## WCl4 in C2/m, neutral Cl vacancy (site 2 of 3), 40-atom cell
DFT-r2SCAN results
net spin moment of the cell: 1 μB
largest spin moment on one atom: 0.499 μB

## Mg<sub>8</sub>ScPt<sub>6</sub> in R-3, (10-11) surface plane, 12.3 Å thin film
DFT-PBEsol results
surface energy: 1.3 J/m²